formula & case & functional & remark & result \\
\hline
surface-bound PF₃ on the Ni-terminated (100) plane of delta-phase Ni₂Si (unit-cell axes b < a < c) & in-plane cell area 1.05 nm² & r2SCAN+rVV10//rev-vdW-DF2 & not checked against measurements & mean adsorption energy per adsorbate (negative if bound) (1.0 per nm²) -1.98 eV; mean adsorption energy per adsorbate (negative if bound) (1.9 per nm²) -1.99 eV; mean adsorption energy per adsorbate (negative if bound) (2.9 per nm²) -2.00 eV; mean adsorption energy per adsorbate (negative if bound) (3.8 per nm²) -1.95 eV; mean adsorption energy per adsorbate (negative if bound) (4.8 per nm²) -1.83 eV; mean adsorption energy per adsorbate (negative if bound) (5.7 per nm²) -1.70 eV \\
NO adsorbate layer on the Al-terminated (110) surface of γ-TiAl & in-plane cell area 1.37 nm² & r2SCAN+rVV10//rev-vdW-DF2 & not checked against measurements; the slab's lower magnetic state isn't used & mean adsorption energy per adsorbate (negative if bound) (0.7 per nm²) -3.88 eV; mean adsorption energy per adsorbate (negative if bound) (2.9 per nm²) -3.66 eV \\
adsorbed C₆H₆ layer on Si-terminated h-MoSi₂(101̄1) & in-plane cell area 1.07 nm² & rev-vdW-DF2 & not checked against measurements; a forced packing, past saturation & mean adsorption energy per adsorbate (negative if bound) (2.8 per nm²) 0.27 eV \\
adsorbed layer of 1,3-C6H8 on Ru(101̄5) & 1.35 nm² cell, chd: 1,3-cyclohexadiene & RPBE//rev-vdW-DF2 & not checked against measurements; at best metastable in rev-vdW-DF2 & mean adsorption energy per adsorbate (negative if bound) (2.2 per nm²) -0.94 eV \\
N(CH₃)₃ adsorbed on Pt(111) & in-plane cell area 1.29 nm² & optB88-vdW//rev-vdW-DF2 & - & mean adsorption energy per adsorbate (negative if bound) (0.8 per nm²) -1.48 eV; mean adsorption energy per adsorbate (negative if bound) (1.6 per nm²) -1.34 eV; mean adsorption energy per adsorbate (negative if bound) (2.3 per nm²) -1.23 eV; mean adsorption energy per adsorbate (negative if bound) (3.1 per nm²) -1.06 eV \\
C₂H₄ adsorbed on Ir(111) & in-plane cell area 1.03 nm² & rev-vdW-DF2 & - & mean adsorption energy per adsorbate (negative if bound) (1.0 per nm²) -1.39 eV; mean adsorption energy per adsorbate (negative if bound) (1.9 per nm²) -1.37 eV; mean adsorption energy per adsorbate (negative if bound) (2.9 per nm²) -1.35 eV; mean adsorption energy per adsorbate (negative if bound) (3.9 per nm²) -1.33 eV; mean adsorption energy per adsorbate (negative if bound) (4.8 per nm²) -1.22 eV; mean adsorption energy per adsorbate (negative if bound) (5.8 per nm²) -1.14 eV \\
CH₃ adsorbed on Rh(211) & in-plane cell area 1.07 nm² & rev-vdW-DF2 & at best metastable in rev-vdW-DF2 & mean adsorption energy per adsorbate (negative if bound) (11.2 per nm²) -1.70 eV \\
CO adsorbed on Mo(111) & in-plane cell area 1.2 nm² & rev-vdW-DF2 & the surface itself rearranges & mean adsorption energy per adsorbate (negative if bound) (19.1 per nm²) -1.02 eV \\
an adlayer of cod on Al/Ir-terminated IrAl(110) & 1.79 nm² cell, cod: 1,5-cyclooctadiene & optB88-vdW//rev-vdW-DF2 & not checked against measurements; a forced packing, past saturation & mean adsorption energy per adsorbate (negative if bound) (3.9 per nm²) -0.72 eV; mean adsorption energy per adsorbate (negative if bound) (4.5 per nm²) 0.36 eV \\
N(CH₃)₃ adsorbed on Cu(111) & in-plane cell area 0.9 nm² & RPBE//rev-vdW-DF2 & - & mean adsorption energy per adsorbate (negative if bound) (1.1 per nm²) 0.18 eV; mean adsorption energy per adsorbate (negative if bound) (2.2 per nm²) 0.34 eV \\
C₆H₆ adlayer on the Al-terminated Al₃Ti(110) surface & in-plane cell area 1.87 nm² & RPBE//rev-vdW-DF2 & not checked against measurements & mean adsorption energy per adsorbate (negative if bound) (0.5 per nm²) 0.19 eV; mean adsorption energy per adsorbate (negative if bound) (1.1 per nm²) 0.21 eV; mean adsorption energy per adsorbate (negative if bound) (1.6 per nm²) 0.21 eV; mean adsorption energy per adsorbate (negative if bound) (2.1 per nm²) 0.23 eV \\
NH₃* adlayer on Si–Ti-terminated C54-TiSi₂(131) (cell axes a < b < c) & in-plane cell area 1.11 nm² & rev-vdW-DF2 & not checked against measurements; at best metastable in rev-vdW-DF2; a forced packing, past saturation & mean adsorption energy per adsorbate (negative if bound) (7.2 per nm²) -0.56 eV \\
CO/CoSi₂(110), Co/Si-terminated surface & in-plane cell area 1.21 nm² & rev-vdW-DF2 & not checked against measurements; a forced packing, past saturation & mean adsorption energy per adsorbate (negative if bound) (11.5 per nm²) -1.08 eV \\
an adlayer of CH3 on Al/Ni-terminated NiAl(110) & 0.94 nm² cell & rev-vdW-DF2 & not checked against measurements; the surface itself rearranges; at best metastable in rev-vdW-DF2; a forced packing, past saturation & mean adsorption energy per adsorbate (negative if bound) (12.8 per nm²) -1.12 eV \\
an adlayer of AlF on Al/Rh-terminated RhAl(110) & 1.01 nm² cell & r2SCAN+rVV10//rev-vdW-DF2 & not checked against measurements & mean adsorption energy per adsorbate (negative if bound) (1.0 per nm²) -3.43 eV; mean adsorption energy per adsorbate (negative if bound) (4.0 per nm²) -3.47 eV; mean adsorption energy per adsorbate (negative if bound) (5.9 per nm²) -3.49 eV; mean adsorption energy per adsorbate (negative if bound) (7.9 per nm²) -3.43 eV; mean adsorption energy per adsorbate (negative if bound) (9.9 per nm²) -3.31 eV; mean adsorption energy per adsorbate (negative if bound) (10.9 per nm²) -3.19 eV \\
an adlayer of NH3 on Ni/Si-terminated NiSi(111) & 1.16 nm² cell & RPBE//rev-vdW-DF2 & not checked against measurements; at best metastable in rev-vdW-DF2 & mean adsorption energy per adsorbate (negative if bound) (3.5 per nm²) -0.29 eV; mean adsorption energy per adsorbate (negative if bound) (4.3 per nm²) -0.13 eV; mean adsorption energy per adsorbate (negative if bound) (5.2 per nm²) 0.01 eV \\